{"formula": "SnMoO4", "sg": "I41md", "case": "at a temperature of 300 K", "xc": "r²SCAN", "frequency below which phonons contribute 50% of κ_L [1/cm]": 90, "frequency below which phonons contribute 90% of κ_L [1/cm]": 199}
{"formula": "Sr2Ag2SbP", "sg": "P-6m2", "case": "at a temperature of 300 K", "xc": "r2SCAN+rVV10", "frequency below which phonons contribute 50% of κ_L [1/cm]": 38, "frequency below which phonons contribute 90% of κ_L [1/cm]": 119}
{"formula": "SrCa5Te6", "sg": "C2/m", "case": "at a temperature of 600 K", "xc": "r2SCAN+rVV10", "frequency below which phonons contribute 50% of κ_L [1/cm]": 44, "frequency below which phonons contribute 90% of κ_L [1/cm]": 84}
{"formula": "LaNiO3", "sg": "R-3c", "case": "at a temperature of 300 K", "xc": "r2SCAN+U", "frequency below which phonons contribute 50% of κ_L [1/cm]": 153, "frequency below which phonons contribute 90% of κ_L [1/cm]": 468}
{"formula": "ZnGaAlTe4", "sg": "I-4", "case": "at a temperature of 300 K", "xc": "r2SCAN+rVV10", "frequency below which phonons contribute 50% of κ_L [1/cm]": 34, "frequency below which phonons contribute 90% of κ_L [1/cm]": 72}
{"formula": "Ba2CoSi2O7", "sg": "C2/c", "case": "at 600 K", "xc": "r2SCAN+U", "frequency below which phonons contribute 50% of κ_L [1/cm]": 49, "frequency below which phonons contribute 90% of κ_L [1/cm]": 234}
{"formula": "triclinic BiNbO4", "case": "at a temperature of 300 K", "xc": "r²SCAN", "frequency below which phonons contribute 50% of κ_L [1/cm]": 43, "frequency below which phonons contribute 90% of κ_L [1/cm]": 322}
{"formula": "CsPr(SO4)2", "sg": "Pnna", "case": "at a temperature of 300 K", "xc": "r²SCAN", "frequency below which phonons contribute 50% of κ_L [1/cm]": 41, "frequency below which phonons contribute 90% of κ_L [1/cm]": 151}
{"formula": "La3MnS6", "sg": "Cmc21", "case": "at 300 K", "xc": "r2SCAN+rVV10", "frequency below which phonons contribute 50% of κ_L [1/cm]": 34, "frequency below which phonons contribute 90% of κ_L [1/cm]": 83}
{"formula": "CuGaCr4Se8", "sg": "F-43m", "case": "at a temperature of 600 K", "xc": "r²SCAN", "frequency below which phonons contribute 50% of κ_L [1/cm]": 48, "frequency below which phonons contribute 90% of κ_L [1/cm]": 106}
{"formula": "Ba2CaSeO6", "sg": "Fm-3m", "case": "at a temperature of 600 K", "xc": "r²SCAN", "frequency below which phonons contribute 50% of κ_L [1/cm]": 72, "frequency below which phonons contribute 90% of κ_L [1/cm]": 192}
{"formula": "La2CrO2Se2", "sg": "P-1", "case": "at a temperature of 600 K", "xc": "r²SCAN", "frequency below which phonons contribute 50% of κ_L [1/cm]": 55, "frequency below which phonons contribute 90% of κ_L [1/cm]": 356}
{"formula": "K2Cu3P4O12F4", "sg": "P21/c", "case": "at a temperature of 300 K", "xc": "r²SCAN", "frequency below which phonons contribute 50% of κ_L [1/cm]": 36, "frequency below which phonons contribute 90% of κ_L [1/cm]": 216}
{"formula": "half-Heusler TaPtGa", "case": "at a temperature of 300 K", "xc": "r²SCAN", "frequency below which phonons contribute 50% of κ_L [1/cm]": 74, "frequency below which phonons contribute 90% of κ_L [1/cm]": 142}
{"formula": "Al2(Se2O5)(SeO3)2", "sg": "Pc", "case": "at a temperature of 600 K", "xc": "r²SCAN", "frequency below which phonons contribute 50% of κ_L [1/cm]": 43, "frequency below which phonons contribute 90% of κ_L [1/cm]": 172}
{"formula": "MgCd3O4", "sg": "Cmmm", "case": "at a temperature of 300 K", "xc": "r²SCAN", "frequency below which phonons contribute 50% of κ_L [1/cm]": 48, "frequency below which phonons contribute 90% of κ_L [1/cm]": 152}
{"formula": "Ti5Te4", "sg": "I4/m", "case": "at a temperature of 600 K", "xc": "r²SCAN", "remark": "These force constants put the top of the spectrum at 262 cm⁻¹, where frozen waves give 276, so the fit is doubtful", "frequency below which phonons contribute 50% of κ_L [1/cm]": 42, "frequency below which phonons contribute 90% of κ_L [1/cm]": 102}
{"formula": "Zr4O5N2", "sg": "I4cm", "case": "at a temperature of 600 K", "xc": "r²SCAN", "frequency below which phonons contribute 50% of κ_L [1/cm]": 64, "frequency below which phonons contribute 90% of κ_L [1/cm]": 197}
{"formula": "ZnGa2Se4", "sg": "P-42m", "case": "at a temperature of 300 K", "xc": "r²SCAN", "frequency below which phonons contribute 50% of κ_L [1/cm]": 48, "frequency below which phonons contribute 90% of κ_L [1/cm]": 92}
{"formula": "Ca2TeO5", "sg": "C2/c", "case": "at 600 K", "xc": "r²SCAN", "frequency below which phonons contribute 50% of κ_L [1/cm]": 70, "frequency below which phonons contribute 90% of κ_L [1/cm]": 335}
{"formula": "BiAsO3", "sg": "P21/c", "case": "at a temperature of 300 K", "xc": "r2SCAN+rVV10", "frequency below which phonons contribute 50% of κ_L [1/cm]": 42, "frequency below which phonons contribute 90% of κ_L [1/cm]": 178}
{"formula": "Rb3P6N11", "sg": "P4132", "case": "at 600 K", "xc": "r²SCAN", "frequency below which phonons contribute 50% of κ_L [1/cm]": 84, "frequency below which phonons contribute 90% of κ_L [1/cm]": 676}
{"formula": "post-aragonite BaCO3", "case": "at a temperature of 300 K", "xc": "r²SCAN", "frequency below which phonons contribute 50% of κ_L [1/cm]": 56, "frequency below which phonons contribute 90% of κ_L [1/cm]": 197}
{"formula": "Li3Fe2(PO4)3", "sg": "R-3", "case": "at a temperature of 300 K", "xc": "r2SCAN+U", "frequency below which phonons contribute 50% of κ_L [1/cm]": 66, "frequency below which phonons contribute 90% of κ_L [1/cm]": 165}
{"formula": "Sc2Se2S", "sg": "Immm", "case": "at 300 K", "xc": "r²SCAN", "frequency below which phonons contribute 50% of κ_L [1/cm]": 64, "frequency below which phonons contribute 90% of κ_L [1/cm]": 166}
{"formula": "YbB2O4", "sg": "Pbcn", "case": "at 300 K", "xc": "r²SCAN", "frequency below which phonons contribute 50% of κ_L [1/cm]": 394, "frequency below which phonons contribute 90% of κ_L [1/cm]": 829}
{"formula": "Mg3HgSe4", "sg": "P-43m", "case": "at 300 K", "xc": "r2SCAN+rVV10", "frequency below which phonons contribute 50% of κ_L [1/cm]": 60, "frequency below which phonons contribute 90% of κ_L [1/cm]": 98}
{"formula": "VRh3", "sg": "Pm-3m", "case": "at 300 K", "xc": "r²SCAN", "frequency below which phonons contribute 50% of κ_L [1/cm]": 144, "frequency below which phonons contribute 90% of κ_L [1/cm]": 197}
{"formula": "Mg2SeS", "sg": "R-3m", "case": "at a temperature of 600 K", "xc": "r²SCAN", "frequency below which phonons contribute 50% of κ_L [1/cm]": 85, "frequency below which phonons contribute 90% of κ_L [1/cm]": 222}
{"formula": "Ge", "sg": "P43212", "case": "at a temperature of 300 K", "xc": "r²SCAN", "frequency below which phonons contribute 50% of κ_L [1/cm]": 41, "frequency below which phonons contribute 90% of κ_L [1/cm]": 82}
{"formula": "CsYCdSe3", "sg": "Cmcm", "case": "at a temperature of 300 K", "xc": "r2SCAN+rVV10", "frequency below which phonons contribute 50% of κ_L [1/cm]": 42, "frequency below which phonons contribute 90% of κ_L [1/cm]": 135}
{"formula": "BaLa2O4", "sg": "Cmcm", "case": "at 300 K", "xc": "r²SCAN", "frequency below which phonons contribute 50% of κ_L [1/cm]": 61, "frequency below which phonons contribute 90% of κ_L [1/cm]": 156}